Computed values

ThGe2O6 (#193) was studied in r2SCAN, where its volume per atom equals 12 Å³ per atom.

Within HSE06, BaBiF6 (#5) is found to have a calculated energy gap of 2.3 eV.

KNaMg2H6 (#162) was studied in HSE06, where its formation energy per atom equals -0.2 eV per atom.

Within r2SCAN, KNa(NO3)2 (#148) is found to have a Debye velocity v_D of 2.09 km/s, a maximum sound velocity over all directions of 5.29 km/s, a slowest speed of sound in any crystal direction of 1.18 km/s, a polycrystalline specific acoustic impedance ρv_L of 9.0 MRayl and an amorphous limit of the lattice thermal conductivity at 300 K from the Cahill model of 0.72 W m⁻¹ K⁻¹.

Li3Tl3Br10 (#2) was studied in r2SCAN+rVV10, where its volume per atom equals 28 Å³ per atom.

Pb2InTaO6 (lead indium tantalate) (#146) was studied in r2SCANh, where its calculated energy gap equals 4.0 eV.

Al(SeO3)Br·6H2O (#146) was studied in r2SCAN+rVV10, where its formation energy per atom equals -1.2 eV per atom.

Within r2SCAN+U+rVV10, CrO(OH) (chromium oxide hydroxide) (#36) is found to have a magnetic moment of 0.0 μB per atom.

Within r2SCAN+rVV10, GdIn4Te5 (#87) (remark: the magnetic order is undecided) is found to have a magnetic moment of 0.0 μB per atom.

RaSnSe2 (Pm) (no spin) was studied in vdW-DF-cx, where its volume per atom equals 32 Å³ per atom.

Within PBEsol+DMFT at 600 K, paramagnetic, NiAsO4 (#152) (double counting: following, kelvin: 600) is found to have a band gap of the paramagnetic state from DMFT of 3.7 eV, a largest long-lived local moment along one axis in paramagnetic DMFT of 2.7 μ_B and a highest DMFT-calculated instantaneous local moment along the quantization axis of 2.76 μ_B.

Within r2SCAN, SrCaAl4O8 (#44) is found to have a calculated E_g (direct) of 5.33 eV.